First-principles data

[r²SCAN+rVV10] SnF4(001), top Sn atom (originally bonded to 6 F) carrying 4 CF3COO (the surface has 4 F fewer), 1.65 nm² cell (remark: a state may be metastable): net Bader charge on the Sn atom = 2.70 e, sum of the Bader charges of the ligands = -2.48 e, outward shift of the Sn atom = 2.85 angstrom, shortest tin–surface bond length = 2.21 angstrom, no. of Sn-surface bonds left = 1